Relaxed structures from a DFT study of interstitial Ni at the C core of the basal 90° Shockley partial in SiC (P63mc)

They can include metastable forms and reference structures, such as a clean host or a free molecule. Learned potentials proposed many of the starting structures, and made any amorphous part.

The defect in the dipole's cell (C448NiSi448), relaxed in r2SCAN:
897
Lattice="19.5304 -20.1947 -1.4829 17.7455 20.1947 1.5496 0 0 12.3107" pbc="T T T"
Si 6.921 -4.843 -0.051
C 6.97 -2.97 -0.127
Si 5.244 -2.33 -0.064
C 19.095 -17.977 -0.015
Si 20.895 -17.356 -0.008
C 20.986 -15.46 0.007
C 15.69 -15.424 -0.007
Si 17.464 -14.803 0.003
Si 22.779 -14.837 0.014
C 17.501 -12.909 0.019
C 22.819 -12.93 0.032
Si 15.739 -12.274 0.017
Si 21.045 -12.292 0.029
Si 26.395 -12.32 0.047
C 10.431 -10.406 0.019
C 15.739 -10.395 0.03
C 21.056 -10.396 0.042
Si 13.966 -9.774 0.028
Si 19.276 -9.763 0.04
C 8.649 -7.938 0.002
C 13.944 -7.895 0.041
Si 10.418 -7.333 0.031
C 10.409 -5.477 0.049
C 31.805 -5.319 0.032
Si 28.177 -4.578 0.038
C 33.721 -2.815 0.003
C 28.166 -2.604 0.003
Si 31.956 -2.151 -0.016
C 26.403 -10.402 0.053
Si 24.622 -9.754 0.052
C 19.254 -7.867 0.054
C 24.617 -7.836 0.064
C 29.971 -7.827 0.053
Si 15.701 -7.258 0.05
Si 21.026 -7.235 0.062
Si 26.4 -7.182 0.066
C 15.653 -5.375 0.07
C 20.974 -5.343 0.08
C 26.383 -5.26 0.08
Si 12.143 -4.801 0.058
Si 17.402 -4.73 0.077
Si 22.742 -4.696 0.09
C 12.097 -2.916 0.086
C 17.295 -2.837 0.098
C 22.629 -2.802 0.119
Si 10.343 -2.34 0.072
Si 15.504 -2.22 0.101
Si 20.804 -2.19 0.109
Si 26.228 -2.077 0.13
C 10.235 -0.446 0.14
C 15.3 -0.334 0.126
C 20.591 -0.306 0.128
Si 18.789 0.321 0.113
Si 13.487 0.281 0.152
Si 24.055 0.369 0.19
Ni 6.548 0.708 0.184
C 25.847 -0.221 0.298
C 7.639 -0.51 1.207
C 29.615 -0.195 1.307
Si 7.743 -2.349 1.437
Si 31.403 0.387 1.432
Si 18.24 -17.337 1.525
C 18.329 -15.444 1.54
Si 14.835 -14.774 1.534
Si 20.112 -14.818 1.548
Si 7.766 -7.329 1.532
C 7.769 -5.466 1.511
C 4.381 -2.925 1.497
C 30.99 -2.761 1.536
Si 2.66 -2.241 1.489
Si 34.651 -2.189 1.538
Si 29.203 -2.052 1.503
C 2.782 -0.343 1.496
C 34.857 -0.295 1.503
Si 4.565 0.233 1.5
Si 36.656 0.326 1.524
C 4.919 2.154 1.464
C 31.584 2.276 1.504
Si 6.827 2.77 1.481
Si 33.357 2.882 1.522
Si 28.169 3.025 1.526
C 6.832 4.674 1.5
C 28.183 4.873 1.541
Si 29.951 5.456 1.541
Si 10.432 10.437 1.544
C 15.794 12.306 1.534
C 21.096 12.279 1.539
Si 17.577 12.925 1.533
Si 22.868 12.886 1.538
Si 12.239 12.973 1.531
C 17.629 14.816 1.515
C 22.894 14.761 1.519
Si 19.418 15.437 1.513
Si 14.089 15.482 1.51
C 19.525 17.333 1.49
Si 17.785 17.986 1.487
C 23.66 -15.48 1.551
C 25.493 -12.95 1.581
C 14.859 -12.891 1.552
C 20.154 -12.918 1.564
Si 13.094 -12.265 1.55
Si 18.386 -12.285 1.561
Si 23.716 -12.301 1.575
C 13.089 -10.398 1.563
C 18.392 -10.396 1.575
C 23.728 -10.396 1.587
Si 11.314 -9.793 1.559
Si 16.617 -9.764 1.573
Si 21.945 -9.76 1.585
Si 27.294 -9.752 1.596
C 11.302 -7.929 1.566
C 16.593 -7.875 1.587
C 21.931 -7.856 1.599
C 27.296 -7.823 1.602
Si 13.055 -7.286 1.579
Si 18.357 -7.245 1.595
Si 23.709 -7.214 1.605
Si 29.078 -7.174 1.591
C 13.019 -5.411 1.597
C 18.302 -5.357 1.613
C 23.669 -5.315 1.623
C 29.089 -5.239 1.578
Si 9.518 -4.84 1.566
Si 14.757 -4.748 1.609
Si 20.061 -4.717 1.622
Si 30.918 -4.662 1.567
Si 25.447 -4.649 1.629
C 9.496 -2.958 1.59
C 14.66 -2.855 1.634
C 19.946 -2.824 1.645
Si 12.875 -2.251 1.642
Si 18.14 -2.203 1.64
C 10.544 2.113 1.629
C 15.958 2.203 1.63
C 21.261 2.229 1.636
C 26.434 2.392 1.636
Si 12.338 2.779 1.627
Si 17.719 2.838 1.625
Si 22.997 2.877 1.639
C 12.26 4.68 1.59
C 17.629 4.726 1.602
C 22.931 4.762 1.606
Si 8.647 5.288 1.553
Si 14.041 5.336 1.592
Si 19.392 5.365 1.601
Si 24.671 5.435 1.593
C 8.645 7.218 1.55
C 14.004 7.242 1.572
C 19.348 7.257 1.58
C 24.649 7.305 1.575
C 29.957 7.326 1.559
Si 12.216 7.869 1.566
Si 17.567 7.878 1.575
Si 22.875 7.897 1.577
Si 28.184 7.93 1.561
C 12.211 9.78 1.55
C 17.552 9.767 1.557
C 22.86 9.768 1.562
Si 15.778 10.405 1.551
Si 21.09 10.394 1.557
Si 26.4 10.391 1.563
C 25.355 -2.749 1.666
Si 23.494 -2.159 1.663
C 12.605 -0.371 1.717
C 17.943 -0.317 1.653
C 23.229 -0.28 1.714
Si 16.134 0.31 1.66
Si 21.432 0.337 1.671
Si 10.729 0.216 1.774
Si 26.627 0.546 1.88
Si 7.252 0.229 2.832
Si 28.83 0.551 2.81
Si 6.909 -4.854 3.046
C 6.954 -2.995 3.005
Si 5.267 -2.275 3.026
C 5.437 -0.376 3.017
C 32.224 -0.264 2.986
Si 1.988 0.311 3.029
Si 34.02 0.347 3.037
C 7.659 2.109 3.017
C 2.224 2.202 3.018
C 29.009 2.398 3.044
Si 4.046 2.815 3.018
Si 30.767 2.946 3.05
Si 5.934 5.328 3.045
C 16.873 17.356 3.032
C 19.093 -17.973 3.067
Si 20.892 -17.349 3.076
C 20.984 -15.455 3.088
C 15.69 -15.423 3.071
Si 17.464 -14.802 3.081
Si 22.779 -14.834 3.095
C 17.501 -12.909 3.097
C 22.819 -12.928 3.111
Si 15.738 -12.274 3.094
Si 21.045 -12.292 3.107
Si 26.393 -12.319 3.127
C 10.43 -10.406 3.094
C 15.738 -10.394 3.107
C 21.055 -10.396 3.12
C 26.402 -10.402 3.132
Si 13.965 -9.772 3.104
Si 19.276 -9.763 3.118
Si 24.622 -9.754 3.13
C 8.646 -7.937 3.075
C 13.943 -7.893 3.115
C 19.255 -7.867 3.132
C 24.617 -7.836 3.142
C 29.971 -7.828 3.13
Si 10.413 -7.326 3.094
Si 15.7 -7.256 3.126
Si 21.026 -7.235 3.14
Si 26.4 -7.182 3.144
C 10.395 -5.465 3.102
C 15.649 -5.373 3.145
C 31.805 -5.319 3.11
Si 12.13 -4.798 3.134
Si 28.177 -4.578 3.115
C 33.721 -2.815 3.082
C 28.167 -2.604 3.081
Si 31.956 -2.151 3.063
C 34.2 2.238 3.061
Si 9.545 2.681 3.13
C 9.533 4.62 3.109
C 14.952 4.711 3.136
C 20.288 4.737 3.144
C 25.552 4.835 3.133
C 30.814 4.82 3.076
Si 11.331 5.294 3.12
Si 16.724 5.353 3.136
Si 22.041 5.383 3.141
Si 27.306 5.472 3.09
C 11.318 7.218 3.103
C 16.68 7.251 3.116
C 22.003 7.268 3.119
C 27.3 7.333 3.098
Si 9.537 7.863 3.092
Si 14.894 7.872 3.11
Si 20.227 7.882 3.116
Si 25.525 7.919 3.11
C 9.54 9.786 3.082
C 14.885 9.771 3.092
C 20.209 9.764 3.098
C 25.515 9.78 3.102
Si 13.107 10.416 3.087
Si 18.438 10.398 3.093
Si 23.742 10.391 3.098
C 13.123 12.327 3.072
C 18.449 12.291 3.075
C 23.74 12.265 3.082
Si 14.915 12.941 3.07
Si 20.224 12.906 3.075
C 14.964 14.837 3.053
C 20.265 14.789 3.059
Si 22.043 15.394 3.064
Si 16.764 15.458 3.052
C 20.974 -5.343 3.158
C 26.384 -5.26 3.157
Si 17.398 -4.728 3.154
Si 22.743 -4.696 3.168
C 12.062 -2.913 3.164
C 17.287 -2.835 3.174
C 22.629 -2.802 3.196
Si 10.288 -2.365 3.181
Si 15.491 -2.217 3.175
Si 20.805 -2.189 3.186
Si 26.228 -2.077 3.208
C 15.273 -0.331 3.201
C 20.592 -0.305 3.205
Si 13.442 0.279 3.236
Si 18.79 0.322 3.189
C 13.267 2.173 3.175
C 18.622 2.215 3.167
C 23.875 2.26 3.184
Si 15.04 2.819 3.164
Si 20.371 2.851 3.169
Si 25.576 2.973 3.172
Si 24.056 0.369 3.267
C 9.853 -0.537 3.436
C 25.848 -0.221 3.376
C 8.245 -0.551 4.154
C 29.613 -0.195 4.384
Si 7.861 -2.387 4.504
Si 4.661 0.287 4.545
Si 31.401 0.387 4.51
Si 6.763 2.777 4.549
Si 18.239 -17.333 4.606
C 23.658 -15.475 4.635
C 18.328 -15.442 4.619
Si 14.834 -14.774 4.612
Si 20.112 -14.815 4.628
C 14.858 -12.89 4.629
C 20.154 -12.916 4.643
Si 13.093 -12.265 4.627
Si 18.386 -12.284 4.639
C 13.088 -10.397 4.639
Si 11.313 -9.792 4.633
Si 16.616 -9.764 4.649
C 11.298 -7.926 4.635
Si 7.765 -7.344 4.612
C 7.772 -5.489 4.593
Si 30.917 -4.662 4.645
C 4.394 -2.895 4.569
C 30.989 -2.761 4.614
Si 2.673 -2.226 4.567
Si 34.648 -2.189 4.619
Si 29.203 -2.052 4.581
C 2.853 -0.328 4.557
C 34.85 -0.294 4.588
Si 36.645 0.329 4.614
C 4.917 2.18 4.557
C 31.584 2.276 4.582
Si 33.357 2.882 4.6
Si 28.169 3.025 4.604
C 6.819 4.681 4.587
C 28.183 4.873 4.619
Si 8.632 5.284 4.634
Si 29.951 5.456 4.619
C 8.642 7.216 4.629
C 14 7.238 4.649
C 29.957 7.326 4.636
Si 12.211 7.862 4.641
Si 28.183 7.93 4.637
C 12.209 9.776 4.626
C 17.552 9.767 4.635
C 22.86 9.768 4.639
Si 10.432 10.436 4.621
Si 15.778 10.405 4.628
Si 21.089 10.392 4.635
Si 26.399 10.392 4.638
C 15.794 12.305 4.612
C 21.094 12.275 4.617
Si 17.577 12.924 4.611
Si 22.866 12.878 4.62
Si 12.238 12.972 4.608
C 22.89 14.746 4.605
C 17.627 14.815 4.596
Si 19.414 15.437 4.597
Si 14.089 15.482 4.589
C 19.515 17.332 4.583
Si 17.777 17.987 4.575
C 17.943 19.883 4.564
C 25.492 -12.948 4.662
Si 23.716 -12.301 4.655
C 18.391 -10.396 4.653
C 23.728 -10.395 4.665
Si 21.945 -9.76 4.663
Si 27.293 -9.752 4.674
C 16.592 -7.875 4.663
C 21.931 -7.856 4.676
C 27.296 -7.823 4.68
Si 13.053 -7.288 4.652
Si 18.356 -7.245 4.672
Si 23.709 -7.214 4.683
Si 29.078 -7.174 4.668
C 13.016 -5.413 4.669
C 18.301 -5.357 4.689
C 23.669 -5.315 4.701
C 29.088 -5.239 4.656
Si 9.533 -4.897 4.655
Si 14.753 -4.748 4.683
Si 20.06 -4.717 4.699
Si 25.447 -4.649 4.706
C 9.543 -3.064 4.701
C 14.651 -2.855 4.707
C 19.945 -2.823 4.72
C 25.356 -2.748 4.743
Si 12.861 -2.255 4.716
Si 18.138 -2.202 4.713
Si 23.495 -2.159 4.74
C 17.94 -0.317 4.726
Si 16.128 0.309 4.728
Si 21.435 0.337 4.747
C 10.517 2.09 4.701
C 15.959 2.202 4.704
C 21.263 2.229 4.713
C 26.434 2.392 4.713
Si 12.317 2.769 4.698
Si 17.719 2.837 4.701
Si 22.998 2.878 4.716
C 12.248 4.672 4.667
C 17.629 4.726 4.679
C 22.931 4.762 4.683
Si 14.033 5.331 4.668
Si 19.392 5.365 4.678
Si 24.672 5.435 4.671
C 19.347 7.257 4.657
C 24.65 7.305 4.652
Si 17.566 7.878 4.652
Si 22.876 7.896 4.654
C 12.572 -0.374 4.79
C 23.231 -0.28 4.791
Si 10.686 0.192 4.896
Si 26.626 0.546 4.958
Si 7.469 0.208 5.835
Si 28.829 0.551 5.888
C 5.59 -0.366 6.014
C 19.097 -17.972 6.145
C 15.689 -15.423 6.149
Si 6.927 -4.85 6.12
C 6.999 -2.975 6.069
Si 5.312 -2.261 6.08
Si 31.953 -2.151 6.141
C 32.22 -0.263 6.065
Si 2.032 0.315 6.093
Si 34.014 0.349 6.117
C 7.685 2.105 6.059
C 2.23 2.208 6.098
C 34.199 2.239 6.14
C 29.009 2.398 6.122
Si 4.047 2.823 6.098
Si 30.767 2.947 6.128
Si 5.932 5.332 6.128
C 13.123 12.326 6.149
Si 14.914 12.941 6.147
C 14.963 14.837 6.131
C 20.272 14.795 6.138
Si 22.05 15.408 6.137
Si 16.763 15.459 6.132
C 16.87 17.356 6.116
Si 20.899 -17.348 6.154
C 20.985 -15.455 6.167
Si 17.463 -14.801 6.159
Si 22.78 -14.836 6.176
C 17.501 -12.908 6.175
C 22.819 -12.929 6.191
Si 15.738 -12.274 6.172
Si 21.045 -12.292 6.186
Si 26.394 -12.319 6.206
C 10.432 -10.406 6.171
C 15.738 -10.394 6.184
C 21.056 -10.396 6.198
C 26.402 -10.401 6.21
Si 13.965 -9.774 6.18
Si 19.276 -9.763 6.195
Si 24.622 -9.753 6.208
C 8.648 -7.945 6.155
C 13.942 -7.895 6.19
C 19.254 -7.867 6.209
C 24.617 -7.836 6.22
C 29.971 -7.828 6.208
Si 10.419 -7.346 6.178
Si 15.699 -7.257 6.202
Si 21.026 -7.235 6.217
Si 26.4 -7.182 6.222
C 10.409 -5.496 6.191
C 15.649 -5.374 6.218
C 20.974 -5.343 6.234
C 26.383 -5.26 6.235
C 31.804 -5.319 6.187
Si 12.139 -4.813 6.214
Si 17.399 -4.729 6.229
Si 22.743 -4.697 6.245
Si 28.177 -4.578 6.193
C 17.289 -2.836 6.248
C 33.717 -2.815 6.161
C 28.166 -2.604 6.159
Si 15.493 -2.218 6.246
C 13.266 2.171 6.241
C 18.625 2.215 6.242
Si 9.555 2.689 6.201
Si 15.039 2.818 6.235
Si 20.373 2.852 6.245
Si 25.576 2.973 6.25
C 9.537 4.624 6.187
C 14.95 4.71 6.211
C 20.289 4.738 6.221
C 25.552 4.835 6.211
C 30.814 4.82 6.153
Si 11.331 5.295 6.198
Si 16.724 5.353 6.212
Si 22.041 5.383 6.218
Si 27.306 5.472 6.168
C 11.318 7.219 6.181
C 16.68 7.251 6.193
C 22.004 7.268 6.196
C 27.3 7.333 6.175
Si 9.537 7.863 6.169
Si 14.893 7.872 6.186
Si 20.227 7.882 6.193
Si 25.526 7.918 6.187
C 9.54 9.785 6.16
C 14.885 9.77 6.169
C 20.21 9.764 6.176
C 25.515 9.779 6.179
Si 13.107 10.415 6.163
Si 18.439 10.4 6.17
Si 23.741 10.386 6.176
C 18.452 12.293 6.153
C 23.739 12.257 6.161
Si 20.228 12.91 6.153
C 12.085 -2.929 6.25
C 22.63 -2.802 6.273
Si 10.318 -2.401 6.27
Si 20.806 -2.189 6.262
Si 26.228 -2.077 6.286
C 15.276 -0.332 6.268
C 20.596 -0.305 6.279
Si 13.446 0.278 6.298
Si 18.795 0.322 6.26
Si 24.056 0.369 6.345
C 23.875 2.26 6.262
C 9.904 -0.567 6.548
C 25.848 -0.221 6.454
C 8.313 -0.553 7.249
C 29.611 -0.195 7.463
C 4.423 -2.882 7.63
Si 7.893 -2.385 7.585
Si 2.696 -2.224 7.635
C 2.918 -0.327 7.612
Si 4.759 0.28 7.585
Si 31.399 0.387 7.589
C 4.945 2.173 7.626
Si 6.789 2.763 7.611
C 17.971 19.886 7.636
Si 18.239 -17.334 7.681
C 18.328 -15.442 7.696
Si 14.834 -14.774 7.69
Si 20.111 -14.816 7.706
C 25.495 -12.955 7.74
C 14.859 -12.891 7.707
C 20.153 -12.917 7.721
Si 13.094 -12.266 7.705
Si 18.385 -12.285 7.717
Si 23.718 -12.303 7.733
C 13.09 -10.4 7.717
C 18.391 -10.396 7.73
C 23.729 -10.396 7.743
Si 11.315 -9.799 7.713
Si 16.616 -9.765 7.727
Si 21.946 -9.76 7.741
C 11.303 -7.937 7.718
C 16.591 -7.875 7.74
Si 7.767 -7.346 7.689
Si 13.057 -7.295 7.731
Si 18.356 -7.245 7.749
Si 29.078 -7.173 7.746
C 7.778 -5.489 7.671
C 13.026 -5.424 7.747
C 29.088 -5.239 7.734
Si 9.543 -4.912 7.736
Si 30.917 -4.662 7.723
C 30.988 -2.761 7.692
Si 34.649 -2.188 7.694
Si 29.202 -2.051 7.659
C 34.855 -0.294 7.66
Si 36.654 0.331 7.682
C 31.582 2.276 7.66
Si 33.356 2.884 7.678
Si 28.169 3.024 7.682
C 6.829 4.671 7.66
C 12.255 4.674 7.742
C 28.183 4.873 7.696
Si 8.638 5.286 7.711
Si 14.038 5.334 7.744
Si 24.672 5.434 7.748
Si 29.951 5.456 7.696
C 8.643 7.217 7.707
C 14.002 7.24 7.727
C 19.348 7.257 7.735
C 24.65 7.304 7.73
C 29.958 7.326 7.713
Si 12.213 7.865 7.718
Si 17.568 7.879 7.729
Si 22.875 7.895 7.732
Si 28.184 7.929 7.714
C 12.21 9.777 7.703
C 17.553 9.769 7.712
C 22.86 9.766 7.717
Si 10.432 10.437 7.698
Si 15.778 10.406 7.705
Si 21.091 10.394 7.712
Si 26.4 10.387 7.717
C 15.795 12.307 7.689
C 21.098 12.279 7.695
Si 17.579 12.926 7.689
Si 22.87 12.884 7.695
Si 12.238 12.973 7.685
C 17.631 14.818 7.673
C 22.902 14.759 7.677
Si 19.419 15.443 7.673
Si 14.087 15.482 7.667
C 19.526 17.339 7.658
Si 17.785 17.989 7.651
Si 27.294 -9.751 7.751
C 21.931 -7.856 7.754
C 27.296 -7.823 7.757
Si 23.709 -7.214 7.761
C 18.302 -5.358 7.765
C 23.669 -5.315 7.779
Si 14.761 -4.753 7.761
Si 20.061 -4.717 7.776
Si 25.447 -4.649 7.784
C 9.564 -3.083 7.786
C 14.671 -2.861 7.784
C 19.948 -2.824 7.796
C 25.355 -2.748 7.821
Si 12.89 -2.263 7.793
Si 18.144 -2.204 7.787
Si 23.494 -2.159 7.818
C 17.953 -0.318 7.795
Si 16.151 0.309 7.791
Si 21.432 0.337 7.825
C 10.539 2.083 7.769
C 15.966 2.203 7.774
C 21.261 2.228 7.791
C 26.434 2.392 7.791
Si 12.332 2.772 7.769
Si 17.723 2.839 7.775
Si 22.997 2.877 7.794
C 17.631 4.727 7.754
C 22.931 4.762 7.761
Si 19.393 5.365 7.755
C 12.622 -0.377 7.862
C 23.229 -0.28 7.869
Si 10.754 0.177 7.973
Si 26.626 0.546 8.037
Si 7.532 0.214 8.939
Si 28.828 0.552 8.967
C 7.014 -2.969 9.142
C 5.637 -0.375 9.104
C 32.222 -0.263 9.141
Si 2.042 0.311 9.143
C 7.721 2.105 9.129
C 19.097 -17.974 9.216
Si 20.898 -17.354 9.225
C 20.986 -15.459 9.241
C 15.689 -15.423 9.227
Si 17.463 -14.802 9.236
Si 22.781 -14.838 9.25
Si 15.739 -12.274 9.25
C 8.65 -7.946 9.233
Si 6.935 -4.848 9.198
C 33.719 -2.815 9.237
C 28.166 -2.604 9.237
Si 5.325 -2.269 9.16
Si 31.954 -2.151 9.218
Si 34.017 0.349 9.191
C 2.247 2.204 9.172
C 34.199 2.239 9.216
C 29.009 2.398 9.2
Si 4.075 2.807 9.175
Si 30.766 2.947 9.206
C 4.138 4.707 9.197
C 30.814 4.82 9.231
Si 5.943 5.32 9.205
Si 27.306 5.472 9.246
Si 9.539 7.866 9.245
C 9.541 9.787 9.237
C 14.886 9.773 9.246
Si 13.108 10.417 9.24
Si 18.44 10.401 9.248
C 13.123 12.327 9.226
C 18.454 12.295 9.23
C 23.741 12.258 9.236
Si 14.915 12.942 9.224
Si 20.231 12.913 9.23
C 14.964 14.837 9.208
C 20.28 14.8 9.212
Si 22.062 15.416 9.209
Si 16.763 15.459 9.207
C 16.87 17.356 9.189
C 17.501 -12.909 9.253
C 22.819 -12.931 9.266
Si 21.045 -12.292 9.263
Si 26.396 -12.32 9.282
C 10.433 -10.407 9.252
C 15.738 -10.395 9.263
C 21.056 -10.397 9.276
C 26.403 -10.402 9.287
Si 13.965 -9.775 9.26
Si 19.276 -9.763 9.273
Si 24.623 -9.753 9.285
C 13.944 -7.896 9.272
C 19.254 -7.867 9.287
C 24.617 -7.836 9.297
C 29.971 -7.827 9.285
Si 10.422 -7.349 9.259
Si 15.701 -7.259 9.281
Si 21.026 -7.235 9.295
Si 26.4 -7.182 9.299
C 10.418 -5.501 9.274
C 15.654 -5.377 9.298
C 20.974 -5.343 9.312
C 26.383 -5.26 9.313
C 31.805 -5.319 9.265
Si 12.153 -4.824 9.292
Si 17.403 -4.731 9.307
Si 22.742 -4.697 9.323
Si 28.177 -4.578 9.271
C 12.12 -2.947 9.325
C 17.3 -2.839 9.325
Si 10.366 -2.422 9.338
Si 15.512 -2.222 9.322
Si 20.804 -2.19 9.34
C 15.328 -0.335 9.33
Si 13.533 0.284 9.342
Si 18.79 0.321 9.341
C 13.293 2.177 9.308
C 18.621 2.214 9.321
C 23.874 2.26 9.34
Si 9.594 2.7 9.268
Si 15.056 2.826 9.308
Si 20.371 2.851 9.324
Si 25.575 2.973 9.328
C 9.55 4.63 9.261
C 14.959 4.716 9.287
C 20.288 4.737 9.299
C 25.552 4.835 9.289
Si 11.342 5.303 9.273
Si 16.729 5.357 9.288
Si 22.041 5.382 9.296
C 11.322 7.224 9.259
C 16.683 7.253 9.27
C 22.004 7.268 9.274
C 27.301 7.333 9.253
Si 14.896 7.875 9.262
Si 20.227 7.883 9.271
Si 25.525 7.917 9.265
C 20.21 9.765 9.254
C 25.515 9.777 9.257
Si 23.741 10.386 9.253
C 22.629 -2.802 9.351
Si 26.227 -2.077 9.364
C 20.592 -0.306 9.358
Si 24.054 0.369 9.423
C 25.846 -0.221 9.532
C 10.03 -0.592 9.591
C 8.523 -0.56 10.258
C 29.613 -0.195 10.541
Si 4.713 0.245 10.648
C 7.782 -5.49 10.746
C 4.396 -2.912 10.685
Si 7.909 -2.377 10.653
Si 2.681 -2.234 10.701
Si 29.202 -2.051 10.737
C 2.873 -0.338 10.667
C 34.859 -0.294 10.734
Si 31.401 0.387 10.666
C 4.977 2.149 10.728
C 31.583 2.276 10.738
Si 6.855 2.746 10.687
C 6.844 4.661 10.741
C 17.631 14.817 10.748
C 22.908 14.758 10.75
Si 19.419 15.442 10.745
Si 14.088 15.482 10.743
C 19.526 17.337 10.719
Si 17.787 17.989 10.719
C 17.977 19.886 10.696
Si 18.24 -17.337 10.756
C 23.663 -15.485 10.784
C 18.329 -15.444 10.773
Si 14.834 -14.774 10.768
Si 20.112 -14.818 10.781
C 25.495 -12.955 10.813
C 14.859 -12.891 10.785
C 20.154 -12.918 10.798
Si 13.094 -12.266 10.784
Si 18.386 -12.285 10.795
Si 23.717 -12.303 10.808
C 13.09 -10.399 10.796
C 18.392 -10.396 10.808
C 23.729 -10.397 10.82
Si 11.315 -9.795 10.795
Si 16.617 -9.765 10.806
Si 21.946 -9.76 10.818
Si 27.294 -9.751 10.829
C 11.302 -7.931 10.803
C 16.592 -7.875 10.819
C 21.931 -7.856 10.832
C 27.296 -7.823 10.835
Si 7.768 -7.344 10.766
Si 13.058 -7.293 10.814
Si 18.357 -7.245 10.828
Si 23.709 -7.214 10.838
Si 29.078 -7.173 10.824
C 13.028 -5.42 10.833
C 18.302 -5.358 10.846
C 29.089 -5.239 10.811
Si 9.547 -4.906 10.814
Si 14.767 -4.755 10.841
Si 30.918 -4.662 10.801
C 30.989 -2.761 10.769
Si 34.652 -2.189 10.77
Si 36.659 0.328 10.751
C 10.598 2.11 10.823
Si 12.368 2.797 10.837
Si 33.356 2.883 10.755
Si 28.168 3.025 10.76
C 12.273 4.692 10.818
C 17.631 4.726 10.833
C 22.93 4.762 10.839
C 28.183 4.873 10.774
Si 8.651 5.291 10.787
Si 14.05 5.343 10.821
Si 19.393 5.365 10.833
Si 24.671 5.434 10.827
Si 29.951 5.456 10.775
C 8.646 7.22 10.784
C 14.008 7.247 10.804
C 19.348 7.257 10.813
C 24.65 7.305 10.808
C 29.958 7.325 10.792
Si 12.218 7.871 10.795
Si 17.568 7.879 10.807
Si 22.875 7.896 10.81
Si 28.184 7.929 10.794
C 12.212 9.781 10.78
C 17.553 9.769 10.789
C 22.86 9.767 10.795
Si 10.433 10.438 10.776
Si 15.778 10.406 10.783
Si 21.091 10.395 10.79
Si 26.4 10.386 10.795
C 15.795 12.307 10.766
C 21.099 12.28 10.772
Si 17.579 12.926 10.766
Si 22.872 12.884 10.77
Si 12.239 12.973 10.763
C 23.668 -5.315 10.857
Si 20.061 -4.717 10.855
Si 25.447 -4.649 10.862
C 9.574 -3.079 10.852
C 14.688 -2.866 10.863
C 19.948 -2.824 10.877
C 25.355 -2.748 10.899
Si 12.919 -2.266 10.863
Si 18.143 -2.204 10.87
Si 23.494 -2.159 10.896
C 12.763 -0.375 10.887
C 17.947 -0.318 10.882
C 23.228 -0.28 10.947
Si 11 0.214 10.932
Si 16.142 0.309 10.883
Si 21.431 0.337 10.904
C 15.961 2.202 10.858
C 21.26 2.228 10.869
C 26.434 2.392 10.869
Si 17.721 2.838 10.856
Si 22.996 2.877 10.872
Si 26.626 0.546 11.114
Si 8.537 0.111 12.04
Si 28.829 0.551 12.044
C 32.224 -0.264 12.218
Si 2.028 0.303 12.228
C 2.234 2.197 12.242
C 7.87 2.163 12.221
Si 4.051 2.811 12.249
C 5.214 -0.506 12.253
Si 34.021 0.347 12.267
C 34.2 2.238 12.293
C 29.009 2.398 12.278
Si 30.767 2.946 12.283
C 9.578 4.66 12.336
C 30.814 4.82 12.309
Si 5.939 5.32 12.275
Si 27.306 5.472 12.324
C 11.329 7.234 12.336
C 16.682 7.252 12.348
C 27.3 7.333 12.331
Si 9.542 7.866 12.324
Si 14.896 7.876 12.342
Si 20.227 7.883 12.349
Si 25.525 7.918 12.343
C 9.541 9.787 12.315
C 14.886 9.773 12.325
C 20.21 9.765 12.331
C 25.515 9.779 12.336
Si 13.108 10.417 12.319
Si 18.439 10.399 12.326
Si 23.741 10.388 12.331
C 13.123 12.327 12.305
C 18.451 12.293 12.308
C 23.74 12.261 12.315
Si 14.915 12.942 12.302
Si 20.227 12.909 12.307
C 14.965 14.837 12.285
C 20.272 14.793 12.287
Si 22.05 15.401 12.276
Si 16.765 15.459 12.283
C 16.874 17.356 12.262
C 13.274 2.175 12.402
C 18.621 2.214 12.401
C 23.874 2.26 12.418
Si 9.659 2.751 12.35
Si 15.047 2.821 12.395
Si 20.37 2.851 12.402
Si 25.575 2.973 12.405
C 14.956 4.714 12.368
C 20.288 4.737 12.377
C 25.552 4.835 12.367
Si 11.359 5.32 12.351
Si 16.727 5.355 12.368
Si 22.041 5.383 12.374
C 22.003 7.268 12.352
C 17.968 19.883 13.774
